Simulation summary

Crystal & Symmetry & Method & Result \\
\hline
Hf3CS3 & P2_1/m & DFT-r2SCAN & Bader volume averaged over Hf sites 12.2 Å^3; Bader volume averaged over C sites 15.0 Å^3; Bader volume averaged over S sites 24.0 Å^3 \\
MgIrZn & Imma & DFT-r2SCAN & Bader volume averaged over Mg sites 6.0 Å^3; Bader volume averaged over Ir sites 27.0 Å^3; Bader volume averaged over Zn sites 14.0 Å^3 \\
SrSeF6 & R-3m & DFT-r2SCAN & Bader volume averaged over Sr sites 16.9 Å^3; Bader volume averaged over Se sites 9.5 Å^3; Bader volume averaged over F sites 13.6 Å^3 \\
Ti5PdZn6 & Immm & DFT-r2SCAN & Bader volume averaged over Ti sites 12.1 Å^3; Bader volume averaged over Pd sites 19.2 Å^3; Bader volume averaged over Zn sites 17.0 Å^3 \\
ScCoNiB2 & I-4m2 & DFT-r2SCAN & Bader volume averaged over Sc sites 9.2 Å^3; Bader volume averaged over Co sites 10.9 Å^3; Bader volume averaged over Ni sites 11.0 Å^3; Bader volume averaged over B sites 9.5 Å^3 \\
C13H4O2S5 & P-1 & r²SCAN+rVV10 & Bader volume averaged over C sites 9.7 Å^3; Bader volume averaged over H sites 6.3 Å^3; Bader volume averaged over O sites 17.1 Å^3; Bader volume averaged over S sites 24.9 Å^3 \\
BaCu2F6 & C2/m & r²SCAN+U & Bader volume averaged over Ba sites 26.2 Å^3; Bader volume averaged over Cu sites 9.1 Å^3; Bader volume averaged over F sites 15.6 Å^3 \\
Cs3RbTl2F6 & C2/m & DFT-r2SCAN & Bader volume averaged over Cs sites 34.3 Å^3; Bader volume averaged over Rb sites 26.4 Å^3; Bader volume averaged over Tl sites 30.4 Å^3; Bader volume averaged over F sites 17.0 Å^3 \\